{"formula": "a-InGaZnO4 model prepared by cooling at 3 K/ps", "case": "Ga atom (bonded to 5 O at 1.91 to 2.14 Å), quenched structure 3, no defects", "xc": "LAK on r2SCAN geometries", "remark": "such values missed their lab check; a learned potential made the glass", "gallium-71 quadrupolar coupling C_Q [MHz]": -20.2}